{"formula": "the gas-phase dissociation HfH(NMe2)2 → HfH(NMe2) + NMe2", "xc": "CCSD(T)//ωB97X-D3(BJ)", "remark": "not checked against measurements; the spin-orbit correction may lower a closed shell slightly too much", "D_0 [eV]": 3.93}
{"formula": "reaction MoCp(CO)2(NO)* + O* → MoCp(CO)(NO)* + CO2* on Mo(110) precovered with 11.4 O per nm²", "case": "lateral cell area: 1.75 nm²", "xc": "RPBE//rev-vdW-DF2", "remark": "the layer rearranges into a higher form than its reference, and a lower one may exist; the layer rearranges into a lower form than its reference; the layer has a lower arrangement that the search missed", "activation energy E_a (reference: reactants adsorbed separately) [eV]": 1.60}
{"formula": "HCl-modified wurtzite ZnO(10-10) (3.0 molecules/nm² adsorbed on the clean surface)", "case": "removal of one surface atom as H2O(g), A = 1.34 nm² per surface cell", "xc": "HSE06//r2SCAN+rVV10", "remark": "not checked against measurements; an upper bound", "E_rem, lowest value among the sites found, any ligands sourced from the surface [eV]": 3.01}
{"formula": "aqueous-phase ligand exchange [Pd(C₂H₄NO₂)(H₂O)₂]⁺ + C₂H₄NO₂⁻ → [Pd(C₂H₄NO₂)₂] + 2 H₂O", "case": "ligand, in any protonation state: glycinate", "xc": "PBE0-D3(BJ)/SMD//B3LYP-D4 with no outer waters", "remark": "the same calculation in ωB97M-V/SMD missed its lab check; the method's mean absolute error on like measurements is 10.0 log units; a structure keeps a stray imaginary mode", "log stability constant (log₁₀ K) at 25 °C": 22.0}